formula	system	functional	remark	average ICOHP of intact back bonds to F and N before modification, for surface Ga that bonds to 1 added F [eV]	bond-averaged ICOHP after surface treatment for the surviving backbonds to F and N of a surface Ga atom with 1 newly attached F [eV]
F-modified GaN(0001) surface (3 F per 4 top Ga) after exchanging 2.9 N per nm² for 3 F each	1.05 nm² supercell	r2SCAN+rVV10	a rebuilt layer, which a real surface needn't reach; from a provisional projection; the polar slab has an unscreened field	-5.31	-5.27